Formula  System  Theory  Remark  Quadrupole coupling constant C_Q of ¹¹⁵In [MHz]
non-crystalline InGaZnO4  In atom (bonded to 5 O; 2.76 Å from the defect) at interstitial H (charge +1; as a hydroxyl; nearest metals Ga at 2.5 Å, In at 2.6 Å, In at 2.8 Å, Zn at 2.8 Å and Ga at 2.8 Å)  HSE06 on r²SCAN geometries  such values missed their lab check, which had only other elements; a learned potential made the glass  -415